Compound  Case  Functional  a [angstrom]  Lattice constant b [angstrom]  Cell length c [angstrom]  Cell volume divided by the number of formula units [Å³]
Ca2SnO4 (Ruddlesden-Popper)  stress-free, space group Pbca, the ideal Ruddlesden-Popper cell's axes a ≤ b  r2SCAN+rVV10  4.004  4.004  11.719  93.89